## trigonal ordered Al$_{0.5}$Ga$_{0.5}$N (P3m1)
GLLB-SC results
calculated bandgap energy: 4.3 eV

## trigonal ordered Si$_{0.5}$Ge$_{0.5}$(11-20) surface (P3m1), 3.9 Å thick hydrogen-passivated film
PBEsol results
calculated bandgap energy: 2.1 eV
experimental value: Si0.5Ge0.5 (alloy, amorphous): optical gap = 1.43 eV (film, hydrogenated a-Si,Ge:H, about 50 at.% Ge, magnetron sputtered, Tauc plot)